Computed values

Compound, Theory, Remark, "Distance from the V atom to its nearest neighbour, S (charge -2) [Å]", Bader charge of the V atom (charge -2) [e]
vanadium substitutional V_Hf in free-standing ML 1T-HfS2, HSE06, "such sites, shapes and spins missed their lab check", 2.56, 1.35